Q: What does DFT (r2SCAN) give for Hg2GeSe2S2 [C2]?
A: The lightest principal electron mass is 0.13 m_0, the maximum directional electron effective mass is 0.17 m_0, the m*_DOS,e is 0.15 m_0, the energy separation to the next conduction band at the CBM is 1.68 eV, the minimum CB to CB+1 separation ΔE_min around the CBM is 1.58 eV and the lowest hole effective mass in any crystal direction is 0.23 m_0.

Task: estimate the DFT (r2SCAN) result for K2NiF4-type calcium orthogermanate.
Answer: lightest principal electron mass 0.401 m_0, maximum directional electron effective mass 0.633 m_0, m*_DOS,e 0.456 m_0, energy separation to the next conduction band at the CBM 1.50 eV, lowest hole effective mass in any crystal direction 0.802 m_0 and hole effective mass in the heaviest direction 2.326 m_0

Q: What does DFT (r2SCAN) give for Tl2Mn2ThSe5 [C2/m]?
A: The lightest principal electron mass is 2.41 m_0, the maximum directional electron effective mass is 10.78 m_0, the m*_DOS,e is 4.18 m_0, the energy separation to the next conduction band at the CBM is 0.23 eV, the minimum CB to CB+1 separation ΔE_min around the CBM is 0.03 eV and the lowest hole effective mass in any crystal direction is 0.43 m_0.

Task: estimate the r2SCAN+rVV10 result for InS [C2/m].
Answer: lightest principal electron mass 0.20 m_0, maximum directional electron effective mass 0.49 m_0, m*_DOS,e 0.55 m_0, energy separation to the next conduction band at the CBM 2.05 eV, minimum CB to CB+1 separation ΔE_min around the CBM 1.86 eV and lowest hole effective mass in any crystal direction 0.27 m_0
Experiment gives InS (orthorhombic, Pnnm) an electron mass of 0.4 m_e.

Task: estimate the DFT (r2SCAN) result for SnS (tin monosulfide) [P2₁3].
Answer: lightest principal electron mass 0.59 m_0, maximum directional electron effective mass 0.59 m_0, m*_DOS,e 2.18 m_0, energy separation to the next conduction band at the CBM 0.12 eV, minimum CB to CB+1 separation ΔE_min around the CBM 0.00 eV and lowest hole effective mass in any crystal direction 0.89 m_0
As measured, SnS (orthorhombic, Pnma) has an electron mass of 0.45 m_e (density-of-states) and a hole mass of 0.95 m_e (density-of-states).

Q: What does DFT (r2SCAN) give for MgAl₂Te₂S₂ [P3̄m1]?
A: The lightest principal electron mass is 0.26 m_0, the maximum directional electron effective mass is 1.31 m_0, the m*_DOS,e is 1.68 m_0, the energy separation to the next conduction band at the CBM is 0.32 eV, the minimum CB to CB+1 separation ΔE_min around the CBM is 0.07 eV and the lowest hole effective mass in any crystal direction is 0.97 m_0.

Task: estimate the DFT (r2SCAN) result for K₂InAlS₄ [I4̄].
Answer: lightest principal electron mass 0.42 m_0, maximum directional electron effective mass 0.45 m_0, m*_DOS,e 0.41 m_0, energy separation to the next conduction band at the CBM 1.57 eV, minimum CB to CB+1 separation ΔE_min around the CBM 1.49 eV and energy separation between the CBM and the opposite-spin conduction band edge 0.00 eV

Task: estimate the DFT (r2SCAN) result for Cd₅Si₅Sb₂As₈ [I4̄].
Answer: lightest principal electron mass 0.07 m_0, maximum directional electron effective mass 0.08 m_0, m*_DOS,e 0.07 m_0, energy separation to the next conduction band at the CBM 0.46 eV, minimum CB to CB+1 separation ΔE_min around the CBM 0.37 eV and energy separation between the CBM and the opposite-spin conduction band edge 0.00 eV

Q: What does r2SCAN+rVV10 give for Hg₂GeSe₄ [I4̄]?
A: The lightest principal electron mass is 0.10 m_0, the maximum directional electron effective mass is 0.12 m_0, the m*_DOS,e is 0.10 m_0, the energy separation to the next conduction band at the CBM is 1.61 eV, the minimum CB to CB+1 separation ΔE_min around the CBM is 1.51 eV and the lowest hole effective mass in any crystal direction is 0.67 m_0.

Task: estimate the r2SCAN+rVV10 result for HgPSe2S [P-1].
Answer: lightest principal electron mass 0.31 m_0, maximum directional electron effective mass 0.98 m_0, m*_DOS,e 0.51 m_0, energy separation to the next conduction band at the CBM 0.88 eV, minimum CB to CB+1 separation ΔE_min around the CBM 0.76 eV and lowest hole effective mass in any crystal direction 0.44 m_0

Task: estimate the DFT (r2SCAN) result for NaCdSb [Pnma].
Answer: lightest principal electron mass 0.10 m_0, maximum directional electron effective mass 2.83 m_0, m*_DOS,e 0.32 m_0, energy separation to the next conduction band at the CBM 0.08 eV, minimum CB to CB+1 separation ΔE_min around the CBM 0.07 eV and lowest hole effective mass in any crystal direction 0.33 m_0

Task: estimate the r2SCAN+rVV10 result for WSeS (tungsten sulfoselenide) [P3̄m1].
Answer: lightest principal electron mass 0.55 m_0, maximum directional electron effective mass 0.57 m_0, m*_DOS,e 1.81 m_0, energy separation to the next conduction band at the CBM 0.83 eV, minimum CB to CB+1 separation ΔE_min around the CBM 0.59 eV and energy separation between the CBM and the opposite-spin conduction band edge 0.00 eV